* BaCuSi (barium copper silicide) in #187, Pd on the Cu site, 1/12 substitution: optB88-vdW density of states within about 0.4 eV of the Fermi level 0.741 states/eV per atom
* Hf4GePN2 in P-6m2, neutral He interstitial, 32-atom cell: rMS-RPBEl density of states within about 0.4 eV of the Fermi level 0.307 states/eV per atom
* double perovskite Ca2CoWO6, neutral vacant O site (site 1 of 3), 40-site supercell: GGA-PBEsol net spin moment of the cell 10 μB, largest spin moment on one atom 2.366 μB
* Y6P5As in #12: r²SCAN density of states within about 0.4 eV of the Fermi level 0.076 states/eV per atom
* intermetallic YZr3 in #194, (0001) slab, film 7.8 angstroms in thickness: r²SCAN surface energy 1.58 J/m2
* YTaCo4B4 (yttrium tantalum cobalt boride) in #123, neutral vacant Co site, 40-site supercell: r²SCAN mean outward shift of the defect site's first shell of neighbours -0.040 Å, largest shift of a host atom 0.146 Å
* LiNaPb2Br4Cl2 in P1: HSE volume 30.8 Å³/atom
* ScRuRh2B (scandium ruthenium rhodium boride) in #123, neutral vacant Ru site, 30-atom cell, chemical potentials of the pure elements: PET-OMat-S (machine-learned potential) formation energy 0.82 eV
* Sc4SbTe3 in #65, neutral vacant Sb site, 32-site supercell: LDA density of states within about 0.4 eV of the Fermi level 0.681 states/eV per atom
* ScCuSe2 (scandium copper selenide) in #10, Sb on the Se site (next to 2 Cu and 3 Sc), 1/16 substitution: GGA-PBEsol lattice constant a 6.290 Å, lattice constant b 3.854 Å, lattice constant c 6.686 Å, mean distance from the doped site to its 5 nearest neighbours 2.707 Å, change in volume per atom 1.220 %
* RuP (ruthenium phosphide) in #12: vdW-DF2 volume 15.2 Å³/atom
* Tl2ZrBr6 (thallium zirconium bromide) in #148: HSE theoretical band gap 3.59 eV
* Sc2ZrO (scandium zirconium oxide) in #65, (100) slab, film 9.5 angstroms in thickness: r2SCAN+D3(BJ)-ATM density of states within about 0.2 eV of the Fermi level 0.948 states/eV per atom
* intermetallic V5Mo7 in #12, (100) slab, film 19.4 angstroms in thickness: r2SCAN+SOC theoretical band gap 0.00 eV
* In2Ga2BAs5 in #160, (11-20) slab, film 6.0 angstroms in thickness: r²SCAN electron affinity 4.39 eV
* Zr2TaS6 (zirconium tantalum sulfide), neutral vacant Zr site in a sheet, 27-atom cell, chemical potentials of the pure elements: HSE (remark: doubtful: it includes the strain energy of another functional's geometry) formation energy 6.52 eV